MgAu12Al6 (R-3); r2SCAN; density of states at the Fermi level: 0.28 per eV per atom
CaPt2Si2 (P4/nmm); r2SCAN (remark: elastically unstable); crystallographic density D_x: 9.30 g/cc
Na3Mn2PuS6 (C2/m); r2SCAN; density of states at the Fermi level: 0.24 per eV per atom
weberite-type Ca2Sb2O7; HSE06; calculated direct band gap: 4.09 eV; calculated band gap with SOC: 3.79 eV; calculated E_g^dir (with SOC): 4.09 eV; vs experiment: band gap = 3.6 eV (powder)
Ba2Zn7Ga (P-4m2); r2SCAN; mean net atomic charge of Ba from Bader analysis: 1.23 e; mean net atomic charge of Zn from Bader analysis: -0.30 e; mean net atomic charge of Ga from Bader analysis: -0.33 e
Hf4GaC3 (P6_3/mmc); r2SCAN; reflectance at a wavelength of 450 nm: 44 %; reflectance at a wavelength of 550 nm: 50 %; reflectance at a wavelength of 633 nm: 54 %; reflectance at a wavelength of 650 nm: 53 %
Co3CrS4 (P-43m); r2SCAN; mean Co spin magnetic moment including the spin polarization it induces: 2.17 μ_B; mean Cr spin magnetic moment including the spin polarization it induces: 1.93 μ_B
Pd5Pt2Cu (I4/mmm); r2SCAN; CIELAB lightness: 88; CIELAB a*: 1; CIELAB b*: 4; chroma in the CIE L*a*b* colour space: 4